Simulation summary

r²SCAN+rVV10 run on Ba3HfTi2O9 in Cm finished: formation energy = -3.56 eV/atom
r²SCAN run on LaPtIn in P-62m finished: formation energy = -1.11 eV/atom